First-principles data

| compound | system | functional | remark | result |
|---|---|---|---|---|
| amorphous InGaZnO4 quenched at 270 K/ps | O atom (neighbours In at 2.11 Å (which has 5 O), In at 2.25 Å (6 O), In at 2.27 Å (6 O), In at 2.39 Å (6 O)), undefected host, quenched structure no. 3, broadening width 1 eV, energies corrected to reproduce the experimental peak in ZnO | LAK with a full core hole on r²SCAN geometries | not checked against measurements; a learned potential made the glass | oxygen K-edge photoabsorption cross section at peak 1 of 3 1.14 Mb; cross section at the 2nd of 3 maxima in the O K-edge NEXAFS 0.87 Mb; O K-edge XANES intensity at the top of peak 3 of 3 (as a cross section) 0.37 Mb |
| amorphous In-Ga-Zn-O (In:Ga:Zn = 1:3:6) | O atom (neighbours Ga at 1.80 Å (which has 4 O), Zn at 1.90 Å (4 O), Zn at 2.13 Å (5 O)), undefected host, quenched structure no. 2, broadening width 1 eV, energies corrected to reproduce the experimental peak in ZnO | LAK with a full core hole on r²SCAN geometries | not checked against measurements; a learned potential made the glass | oxygen K-edge photoabsorption cross section at peak 1 of 3 0.89 Mb; cross section at the 2nd of 3 maxima in the O K-edge NEXAFS 0.87 Mb; O K-edge XANES intensity at the top of peak 3 of 3 (as a cross section) 0.33 Mb |
| amorphous In-Ga-Zn oxide (In:Ga:Zn = 5:1:3) | O atom (neighbours Zn at 1.96 Å (which has 4 O), Zn at 2.02 Å (5 O), In at 2.13 Å (6 O), In at 2.16 Å (6 O)), defect-free, quenched sample 2, 1 eV broadening, energy scale calibrated to ZnO's measured peak | r²SCAN with half a core hole | not checked against measurements; a learned potential made the glass | O K-edge XAS cross section at the maximum of the sole peak 1.21 Mb |
| amorphous ternary oxide containing indium and zinc in a mole ratio of 1 to 1 | O atom (neighbours Zn at 1.88 Å (which has 4 O), Zn at 2.02 Å (4 O), In at 2.06 Å (5 O), Zn at 2.25 Å (5 O)), undefected host, quenched structure no. 4, broadening width 1 eV, energies corrected to reproduce the experimental peak in ZnO | r²SCAN with a full core hole | not checked against measurements; a learned potential made the glass | oxygen K-edge photoabsorption cross section at peak 1 of 4 0.92 Mb; cross section at the 2nd of 4 maxima in the O K-edge NEXAFS 0.85 Mb; O K-edge XANES intensity at the top of peak 3 of 4 (as a cross section) 0.87 Mb; σ_abs at the 4th of 4 O K-edge maxima 0.43 Mb |
| amorphous In2O3 | O atom (neighbours In at 2.13 Å (which has 5 O), In at 2.15 Å (6 O), In at 2.51 Å (6 O), In at 2.54 Å (6 O); 1.97 Å from the defect) at an O vacancy (charge +2; the missing O was bonded to 4 In; nearest metals In at 2.0 Å, In at 2.4 Å, In at 2.5 Å, In at 2.7 Å and In at 3.2 Å), 1 eV broadening, energy scale calibrated to ZnO's measured peak | LAK with a full core hole on r²SCAN geometries | not checked against measurements; a learned potential made the glass; includes a lasting rearrangement of the glass | oxygen K-edge photoabsorption cross section at peak 1 of 3 1.34 Mb; cross section at the 2nd of 3 maxima in the O K-edge NEXAFS 0.64 Mb; O K-edge XANES intensity at the top of peak 3 of 3 (as a cross section) 0.46 Mb |
| amorphous ternary oxide containing indium and gallium in a mole ratio of 3 to 1 | O atom (neighbours Ga at 1.83 Å (which has 4 O), In at 2.09 Å (5 O), In at 2.15 Å (5 O); 3.02 Å from the defect) at an O vacancy (charge 0; the missing O was bonded to 3 In and 1 Ga; nearest metals Ga at 1.5 Å, In at 1.8 Å, In at 2.4 Å, In at 3.3 Å and Ga at 3.3 Å), 1 eV broadening, energies calibrated against the measured ZnO peak | r²SCAN with a full core hole | not checked against measurements; a learned potential made the glass | oxygen K-edge photoabsorption cross section at peak 1 of 2 0.79 Mb; cross section at the 2nd of 2 maxima in the O K-edge NEXAFS 0.92 Mb |
| amorphous In-Ga-Zn-O (In:Ga:Zn = 1:2:1) | O atom (neighbours Ga at 1.84 Å (which has 4 O), Ga at 1.89 Å (4 O), In at 2.17 Å (5 O); 2.66 Å from the defect) at an O vacancy (charge 0; the missing O was bonded to 3 Ga; nearest metals Ga at 1.6 Å, Ga at 1.6 Å, Ga at 2.4 Å, Ga at 3.2 Å and Zn at 3.4 Å), 1 eV broadening, energies calibrated against the measured ZnO peak | LAK with a full core hole on r²SCAN geometries | not checked against measurements; a learned potential made the glass | oxygen K-edge photoabsorption cross section at peak 1 of 5 0.98 Mb; cross section at the 2nd of 5 maxima in the O K-edge NEXAFS 0.80 Mb; O K-edge XANES intensity at the top of peak 3 of 5 (as a cross section) 0.88 Mb; σ_abs at the 4th of 5 O K-edge maxima 0.71 Mb; σ_abs at the 5th of 5 O K-edge maxima 0.38 Mb |
| amorphous In-Ga-Zn-O (In:Ga:Zn = 2:2:1) | O atom (neighbours Zn at 1.89 Å (which has 4 O), In at 2.05 Å (5 O), In at 2.07 Å (6 O)), undefected host, quenched structure no. 2, broadening width 1 eV, energies corrected to reproduce the experimental peak in ZnO | LAK with a full core hole on r²SCAN geometries | not checked against measurements; a learned potential made the glass | oxygen K-edge photoabsorption cross section at peak 1 of 5 0.56 Mb; cross section at the 2nd of 5 maxima in the O K-edge NEXAFS 0.77 Mb; O K-edge XANES intensity at the top of peak 3 of 5 (as a cross section) 0.80 Mb; σ_abs at the 4th of 5 O K-edge maxima 0.73 Mb; σ_abs at the 5th of 5 O K-edge maxima 0.57 Mb |